Computed values

crystal & space group & case & expt. & method & remark & electron affinity (EA) [eV] \\
\hline
(011)-oriented ordered In0.5Ga1.5O3 surface & P-1, #2 & terminated by Ga over O, from the bulk band edges & - & r²SCAN & - & 5.61 \\
K2MoO3S & C2/m & (20-1) surface, ending in K over KOS, from the bulk band edges & - & HSE & - & 1.29 \\
(001)-oriented Ge3SeS2 surface & P21/m, #11 & terminated by S over Ge, from the bulk band edges & - & r2SCAN+rVV10 & - & 4.52 \\
Gd2S3-type Y2O3 & Pnma & (102) surface, ending in Y over O, O, Y and 2 O, from the bulk band edges & Y2O3 (Ia-3): electron affinity 1.84 eV & HSE & - & 1.10 \\
(10-17)-oriented Ca4MgSe5 surface & R-3m, #166 & terminated by half a layer of Mg over Se, from the bulk band edges & - & r2SCAN+rVV10 & - & 2.49 \\
niobium(IV) oxide (NbO2) & I41/a, #88 & (100) face, terminated by O over O and Nb, from the bulk band edges & - & r²SCAN & - & 4.67 \\
(100)-oriented ordered Hg0.5Cd0.5Te surface & P-4m2, #115 & terminated by half a layer of HgTe over CdTe, from the bulk band edges & - & HSE & - & 4.82 \\
(10-1)-oriented Ba2SiSe4 surface & P21/m, #11 & terminated by Ba over Se, from the bulk band edges & - & HSE & - & 1.38 \\
zinc(II) oxide (ZnO) & P63mc, #186 & (10-10) face, terminated by ZnO over Zn2O2, from the bulk band edges & ZnO (wurtzite, P63mc): electron affinity 4.35 eV & r²SCAN & - & 4.84 \\
(131)-oriented Ba5SrO6 surface & C2/m, #12 & terminated by Ba5SrO6 over Ba5SrO6, from the bulk band edges & - & HSE & - & 0.52 \\
Ba3BiRu2O9 & C2/c & (010) surface, ending in half a plane of Ba2Bi2 over O, from the bulk band edges & - & r²SCAN & - & 2.34 \\
(100)-oriented LT-TiPtGe surface & - & terminated by half a layer of Pt over TiGe, from the bulk band edges & - & HSE & - & 3.33 \\
(100)-oriented BaLa2O4 surface & Pnma, #62 & terminated by half a layer of Ba over O, from the bulk band edges & - & HSE & - & -0.27 \\
(100)-oriented Ba2ZrTiO6 surface & Fm-3m, #225 & terminated by ZrTiO4 over Ba2O2, from the bulk band edges & - & r²SCAN & - & 3.53 \\
(110)-oriented antifluorite disodium telluride surface & - & terminated by Na2Te over Na2Te, from the bulk band edges & - & HSE & - & 2.28 \\
BT2 (BaTi2O5) & C2/m, #12 & (100) face, terminated by O over Ba, from the bulk band edges & - & HSE & - & 3.47 \\
trithorium tetranitride (Th3N4) & R-3m, #166 & (10-11) face, terminated by N over Th, from the bulk band edges & - & r²SCAN & - & 0.95 \\
(10-10)-oriented Ca5P3H surface & P63/mcm, #193 & terminated by P over Ca, from the bulk band edges & - & r²SCAN & - & 3.11 \\
(111)-oriented Cr4GeS8 surface & F-43m, #216 & terminated by Cr over 4 S, from the bulk band edges & - & HSE & - & 4.24 \\
(10-10)-oriented BaCaFe4O8 surface & P-31m, #162 & terminated by BaCaO2 over Fe2O3, from the bulk band edges & - & r2SCAN+U & - & 1.49 \\
(100)-oriented CuPS3 surface & P42/mnm, #136 & terminated by 2 S over S, from the bulk band edges & - & r²SCAN & - & 4.12 \\
(110)-oriented C8H9CoNO6 surface & P-1, #2 & terminated by H (out of HON) over 2 H (out of 3 H), H (out of 3 H), ON (out of HON) and 2 H, from the bulk band edges & - & r2SCAN+rVV10 & - & 2.91 \\
PZT 75/25 (Pb4Zr3TiO12) & Pm, #6 & (010) face, terminated by half a layer of O over PbZrO, from the bulk band edges & - & HSE & - & 2.92 \\
potassium ozonide (KO3) & I4/mcm, #140 & (101) face, terminated by O over O and K2O2, from the bulk band edges & - & HSE & - & 3.20 \\
(110)-oriented BaLa2PdO5 surface & P4/mbm, #127 & terminated by half a layer of Ba2O2 over La, from the bulk band edges & - & r²SCAN & - & 0.66 \\
(210)-oriented cubic perovskite strontium tin oxide surface & - & terminated by half a layer of SrO over SnO2, from the bulk band edges & - & r²SCAN & - & 2.89 \\
Cu2CdSnTe3S & Cm & (010) surface, ending in CdSnTeS over Cu, from the bulk band edges & - & r2SCAN+rVV10 & - & 4.82 \\
ZrSe2S & P21/m & (10-1) surface, ending in S over 2 Se, from the bulk band edges & - & r2SCAN+rVV10 & - & 4.77 \\
(001)-oriented KTb2CuS4 surface & Cmcm, #63 & terminated by KCuS over S, from the bulk band edges & - & r²SCAN & 4f levels left out & 3.24 \\
(100)-oriented ordered AlSb0.25As0.75 surface & P-43m, #215 & terminated by half a layer of SbAs over 2 Al, from the bulk band edges & - & HSE & - & 4.37 \\
(101)-oriented β-cadmium diphosphide surface & P43212, #96 & terminated by Cd (out of CdP) over P (out of CdP) and P, from the bulk band edges & - & HSE & - & 3.18 \\
(21-30)-oriented stillwellite-type BaBAsO5 surface & - & terminated by O (out of BaAsO) over O, BaAs (out of Ba2BAs2O), O, O (out of BO2), O (out of BaAsO), O, BaBAs (out of Ba2BAs2O), BO (out of BO2), 2 O, O, O, O, O, BO (out of BO2) and BaAsO, from the bulk band edges & - & r²SCAN & - & 2.59 \\